First-principles data

According to hybrid DFT (HSE06), an O vacancy near the interface of amorphous Al2O3 on amorphous InGaZn4O7 (0.7 Å into the amorphous Al2O3 from interface 1, at a site bonded to 2 Al + 1 Zn) (remark: one site in one model) has a net spin polarization N↑ − N↓ in charge state +1 of 1 μB, a minimum Al-Zn distance across the vacancy (q = +1) of 2.91 Å and a largest local magnetic moment by Hirshfeld analysis, on Zn, charge state +1 of 0.35 μB.
At the hybrid DFT (HSE06) level, a Si dangling bond (backed by three O) near the interface of SiO2 on Si(001) (model 3) (3.6 Å into the amorphous SiO2 from interface 2) (remark: one site in one model) shows a net spin polarization N↑ − N↓ in charge state 0 of 1 μB, a shortest bond length of the Si atom, to O, charge state 0 of 1.621 Å, an IAO charge on the silicon atom (q = 0) of 1.40 e and a largest local magnetic moment by Hirshfeld analysis, on Si, charge state 0 of 0.70 μB.
At the hybrid DFT (HSE06) level, the C_Si defect near the polar-face SiO$_{2}$/4H-SiC interface (in 4H-SiC, 3.8 Å from C-face SiO$_{2}$/4H-SiC(000$\bar{1}$) interface 2, site coordinated by 4 C) (remark: one site in one model) shows a net spin polarization N↑ − N↓ in charge state 0 of 0.00 μB, a shortest bond distance from the C atom, to a neighboring C, charge state 0 of 1.651 Å and an IAO charge on the carbon atom (q = 0) of 0.09 e.
According to hybrid DFT (HSE06), Al on Ga's site with added F near the interface of amorphous SiO$_{2}$ on amorphous InGaZnO$_{4}$ (model 2) (d$_{int}$ = 6.4 Å (in a-InGaZnO$_{4}$, from interface #1)) (remark: one site in one model; its depth differs with its charge) has a net spin polarization N↑ − N↓ in charge state +3 of 0.00 μB.